{"compound": "rhombohedral SrZnC2O6", "space_group": "R-3, No. 148", "method": "MACE-MPA-0 (machine-learned potential)", "remark": "without LO-TO splitting", "highest Γ-point phonon frequency [cm^-1]": 1359}
{"compound": "tetragonal francium cadmium hydride (Fr2CdH4)", "space_group": "I4/mmm, No. 139", "system": "+1.8% shear, axes [001] and [110]", "method": "PBEsol", "remark": "without LO-TO splitting", "highest Γ-point phonon frequency [cm^-1]": 1087}